{"formula": "MgMnGa", "sg": "P2_1/m, no. 11", "xc": "r²SCAN", "average volume per atom [Å^3/atom]": 17.2}
{"formula": "AgCoF3", "sg": "C2/c, no. 15", "xc": "r2SCAN+U", "average volume per atom [Å^3/atom]": 12.5}
{"formula": "TlInF4", "sg": "Pmma, no. 51", "xc": "HSE06", "average volume per atom [Å^3/atom]": 17.2}
{"formula": "CaBeF4", "sg": "Cmcm, no. 63", "xc": "PBE", "average volume per atom [Å^3/atom]": 12.5}